Crystal, Symmetry, System, Functional, Remark, Result
HgZnTe2, R3m, -, PBEsol, -, cell length a 4.448 Å; lattice constant c 21.85 Å; crystal density 6.937 g/cm³; mean distance to the closest neighbouring atom 2.681 Å; shortest interatomic distance 2.627 Å
SnSSe, #11, "two-dimensional structure, number of layers: 2", PBEsol+D3(BJ), -, VBM depth below vacuum 5.94 eV
ordered LiTa0.5Nb0.5O3, #146, -, PBE, -, "orientationally averaged electronic relative permittivity εr,∞ 4.263; orientationally averaged refractive index in the long-wavelength limit 2.065; refractive index difference ne − no -0.396"
InSe, R3m, "sheet, 1 layer", PET-OMat-S+D3(BJ) (machine-learned potential), -, cleaving energy 0.32 J/m2
ordered In0.5Ga0.5S, #160, "neutral vacancy on the S sublattice (next to 3 Ga), periodic cell with 28 atoms", LDA, -, calculated widest DOS gap near the Fermi level EF 0.614 eV; calculated gap between the highest occupied and lowest unoccupied levels 0.614 eV
Na4MgTe2BrCl, #107, -, PET-MAD-S 1.6 (machine-learned potential), -, incompressibility 26 GPa
ordered Hf0.5Zr0.5N, #12, "(010)-oriented surface, film 8.1 angstroms in thickness", PBE, -, vacuum work function 3.35 eV
PbGe2Si3C3Sn3, Cm, -, LDA, -, calculated bandgap energy 0.00 eV
CrNb2CN2, #44, -, PBEsol, -, average volume per atom 10.0 Å³ per atom
Al6As2PSb3, #25, -, PBE, -, directionally averaged hole effective mass (harmonic mean) 0.291 m₀; ΔH_mix relative to Al2AsSb (Pmm2) and Al2PSb (Pmm2) 0.855 meV per atom
PbCdTe2, #166, -, PBE, -, formation enthalpy -0.34 eV atom⁻¹
zinc-blende CdTe, F-43m, "(110) surface, 9.4 Å film", PBE, -, E_surf 0.20 J/m2
ordered In0.5Al0.5Se, #8, "Zn substitutional on Al (site 3 of 3), Zn doping level: 16.7%", PBE+D3(BJ), -, cell length a 11.85 Å; unit cell dimension b 3.901 Å; lattice constant c 12.43 Å; average distance from the impurity site to the 4 nearest atoms 2.701 Å; relative variation of the volume per atom -5.890 %
ordered Sn0.5Si0.5O2, #5, -, PBEsol0, -, calculated bandgap energy 4.97 eV
Ga4Al3Sb7, #160, "neutral Sb-on-Ga antisite defect (site 4 of 4), 42-atom supercell, referenced to the pure elements", PBEsol, doubtful: it relaxed to a cell whose proportions differ from the given one's by over 8%, defect formation enthalpy ΔHf 1.74 eV
MoSeTe, P-3m1, "sheet, 2 layers", LDA, -, EA 3.81 eV
rutile vanadium dioxide, -, "(001)-oriented surface, film 5.4 angstroms in thickness", LDA, -, E_surf 1.53 J/m2
ordered In0.75Ga0.25P0.25As0.5Sb0.25, #6, -, PBEsol, doubtful, Debye temperature from elastic constants 252.9 K
ordered MoS0.5Se1.5, #156, "neutral vacancy on the Mo sublattice (next to 3 S and 3 Se), periodic cell with 24 atoms", r²SCAN+D3(BJ), -, average outward breathing displacement of the defect's nearest neighbours -0.002 Å; largest host-atom relaxation distance 0.129 Å
CdAsSe3, #148, -, rVV10, -, incompressibility 31 GPa
antimony trisulfide, #166, "two-dimensional structure, 1-layer slab", rev-vdW-DF2, -, cleaving energy 0.32 J/m2
CoNi2Si6, #164, "(10-10)-oriented surface, film 9.9 angstroms in thickness", r2SCAN, doubtful: it includes the strain energy of another functional's geometry, E_surf 1.78 J/m2
InScAl2O6, #14, -, PBEsol0, -, calculated smallest valence-to-conduction band gap at the same k-point 4.121 eV
Pb2Bi2Te5, P-3m1, "In substituting for Pb, 1 in 8", rVV10, -, substitution energy E_sub 0.20 eV